First-principles data

Calculations on N interstitial migration in Ni2Al3 (space group P-3m1) with PBEsol on rescaled r2SCAN geometries (remark: not checked against measurements; the lowest interstitial has a host atom off its site, which may take a high barrier to reach; in the undisturbed crystal it would dissolve less, bind to vacancies more strongly and perhaps move faster; one hop wasn't confirmed by a DFT saddle, so a barrier may be higher; reaching this path from the most stable site may cost more) yield a migration energy for three-dimensional diffusion excluding zero-point energy of 1.88 eV and an activation energy for three-dimensional migration including r2SCAN zero-point energy of 1.87 eV.

With r2SCAN meta-GGA, we obtain for Ar migration by the interstitial mechanism in WN (space group Pm-3m) (at rest Ar takes a site of N and pushes that atom out) (remark: not checked against measurements; the lowest interstitial has a host atom off its site, which may take a high barrier to reach; in the undisturbed crystal it would dissolve less, bind to vacancies much more strongly and perhaps move faster; the small cell strains the interstitial, raising its energy; a lower path may have been missed; reaching this path from the most stable site may cost more) a migration energy for three-dimensional diffusion excluding zero-point energy of 3.89 eV and a ZPE-corrected migration barrier for 3D diffusion of 3.89 eV.

With r2SCAN meta-GGA, we obtain for Br interstitial migration in tantalum(III) nitride (space group P-6m2) (at the energy minimum Br displaces one N atom and sits on its lattice site) (remark: not checked against measurements; the small cell strains the interstitial, raising its energy; the small cell strains the saddle, raising its energy; a lower path may have been missed; reaching this path from the most stable site may cost more) a migration energy for three-dimensional diffusion excluding zero-point energy of 6.02 eV and a ZPE-corrected migration barrier for 3D diffusion of 6.00 eV.

Calculations on N interstitial migration in tungsten monocarbide (space group P-6m2) (at the energy minimum N displaces one C atom and sits on its lattice site) with r2SCAN meta-GGA (remark: not checked against measurements; a lower path may have been missed) yield a migration energy for three-dimensional diffusion excluding zero-point energy of 2.54 eV and a ZPE-corrected migration barrier for 3D diffusion of 2.46 eV.

With r2SCAN meta-GGA, we obtain for P interstitial migration in zirconium disilicide (space group Cmcm) (at the energy minimum P displaces one Si atom and sits on its lattice site) (remark: not checked against measurements; a lower path may have been missed) a migration energy for three-dimensional diffusion excluding zero-point energy of 2.67 eV and a ZPE-corrected migration barrier for 3D diffusion of 2.68 eV.

With PBEsol on rescaled r2SCAN geometries, we obtain for S interstitial migration in elemental tantalum (space group Im-3m) (remark: not checked against measurements) a migration energy for three-dimensional diffusion excluding zero-point energy of 1.21 eV and an activation energy for three-dimensional migration including r2SCAN zero-point energy of 1.19 eV.

Calculations on Br migration by the interstitial mechanism in Ta2N (space group P-31m) with PBEsol on rescaled r2SCAN geometries (remark: not checked against measurements; the lowest interstitial has a host atom off its site, which may take a high barrier to reach; in the undisturbed crystal it would dissolve less, bind to vacancies more strongly and perhaps move faster; the small cell strains the interstitial, raising its energy; the small cell strains the saddle, raising its energy; reaching this path from the most stable site may cost more) yield a migration energy for three-dimensional diffusion excluding zero-point energy of 2.39 eV and an activation energy for three-dimensional migration including r2SCAN zero-point energy of 2.39 eV.

Calculations on Cl interstitial migration in dinickel silicide (space group Pnma) with r2SCAN meta-GGA (remark: not checked against measurements; the small cell strains the interstitial, raising its energy; the small cell strains the saddle, raising its energy; an unconverged hop may be higher) yield a migration energy for three-dimensional diffusion excluding zero-point energy of 0.82 eV and a ZPE-corrected migration barrier for 3D diffusion of 0.82 eV.

Calculations on H interstitial migration in Ta4N3 (space group I4/mmm) with RPBE on rescaled r2SCAN geometries (remark: not checked against measurements) yield a migration energy for three-dimensional diffusion excluding zero-point energy of 3.11 eV and an activation energy for three-dimensional migration including r2SCAN zero-point energy of 3.24 eV.

Calculations on S migration by the interstitial mechanism in Ti (space group P63/mmc) with r2SCAN+rVV10 on rescaled r2SCAN geometries (remark: not checked against measurements) yield a migration energy for three-dimensional diffusion excluding zero-point energy of 1.54 eV and an activation energy for three-dimensional migration including r2SCAN zero-point energy of 1.52 eV.

With r2SCAN meta-GGA, we obtain for He interstitial migration in nickel monoaluminide (space group Pm-3m) (remark: not checked against measurements) a migration energy for three-dimensional diffusion excluding zero-point energy of 0.05 eV and a ZPE-corrected migration barrier for 3D diffusion of 0.01 eV.

Calculations on Cl migration by the interstitial mechanism in Ag (space group Fm-3m) with r2SCAN+rVV10 on rescaled r2SCAN geometries (remark: not checked against measurements) yield a migration energy for three-dimensional diffusion excluding zero-point energy of 0.30 eV and an activation energy for three-dimensional migration including r2SCAN zero-point energy of 0.29 eV.

Calculations on Br interstitial migration in scandium trialuminide (space group Pm-3m) (at the energy minimum Br displaces one Al atom and sits on its lattice site) with r2SCAN+rVV10 on rescaled r2SCAN geometries (remark: not checked against measurements; the small cell strains the saddle, raising its energy) yield a migration energy for three-dimensional diffusion excluding zero-point energy of 1.51 eV and an activation energy for three-dimensional migration including r2SCAN zero-point energy of 1.52 eV.

Calculations on He interstitial migration in platinum (space group Fm-3m) with RPBE on rescaled r2SCAN geometries (remark: not checked against measurements; run without spin, though r2SCAN would give the crystal moments; in at least one functional the barrier is too small to resolve) yield a migration energy for three-dimensional diffusion excluding zero-point energy of 0.01 eV and an activation energy for three-dimensional migration including r2SCAN zero-point energy of -0.02 eV.

Calculations on Cl migration by the interstitial mechanism in MoN (space group Pnma) (at rest Cl takes a site of N and pushes that atom out) with r2SCAN meta-GGA (remark: not checked against measurements; the small cell strains the interstitial, raising its energy; the small cell strains the saddle, raising its energy; an unconverged hop may be higher; a lower path may have been missed) yield a migration energy for three-dimensional diffusion excluding zero-point energy of 5.08 eV and a ZPE-corrected migration barrier for 3D diffusion of 5.06 eV.

Calculations on I interstitial migration in hafnium(III) nitride (space group Fm-3m) (at the energy minimum I displaces one N atom and sits on its lattice site) with RPBE on rescaled r2SCAN geometries (remark: not checked against measurements; the lowest interstitial has a host atom off its site, which may take a high barrier to reach; the small cell strains the interstitial, raising its energy; the small cell strains the saddle, raising its energy; a lower path may have been missed; reaching this path from the most stable site may cost more) yield a migration energy for three-dimensional diffusion excluding zero-point energy of 3.24 eV and an activation energy for three-dimensional migration including r2SCAN zero-point energy of 3.23 eV.

Calculations on C interstitial migration in gold (space group Fm-3m) with PBEsol on rescaled r2SCAN geometries (remark: the same calculation in r2SCAN missed its lab check on diffusivities) yield a migration energy for three-dimensional diffusion excluding zero-point energy of 0.59 eV and an activation energy for three-dimensional migration including r2SCAN zero-point energy of 0.55 eV.

With r2SCAN meta-GGA, we obtain for F migration by the interstitial mechanism in HfB2 (space group P6/mmm) (remark: not checked against measurements) a migration energy for three-dimensional diffusion excluding zero-point energy of 2.12 eV and a ZPE-corrected migration barrier for 3D diffusion of 2.09 eV.